Computed values

According to HSE06 on r²SCAN geometries, an In atom (with a share of the trapped electrons; neighbours O at 2.10, 2.11, 2.12 and 2.51 Å; nearest metal Ga at 2.76 Å; 1.8 Å from the defect) at an O vacancy (charge 0; the missing O was bonded to 1 In, 1 Ga and 2 Zn; nearest metals Ga at 1.7 Å, In at 1.8 Å, Zn at 2.5 Å, Zn at 2.6 Å and Ga at 3.4 Å) in amorphous InGaZnO4 cooled from the melt at 270 K/ps (remark: such values missed their lab check, which had only other elements; a learned potential made the glass) has a quadrupole coupling constant C_Q of ¹¹⁵In of -216 MHz and an EFG asymmetry parameter η of 0.84.

At the DFT-r2SCAN level, an In atom (bonded to 5 O and 1 H; to 5 O without the defect; 2.13 Å from the defect) at interstitial H (charge -1; as H on metal; nearest metals In at 1.8 Å, In at 2.1 Å, Ga at 2.9 Å, In at 3.6 Å and In at 3.7 Å) in amorphous In-Ga-Zn oxide (In:Ga:Zn = 10:1:1) (remark: such values missed their lab check, which had only other elements; a learned potential made the glass; usually not the lowest form at this charge) shows a quadrupole coupling constant C_Q of ¹¹⁵In of -221 MHz and an EFG asymmetry parameter η of 0.39.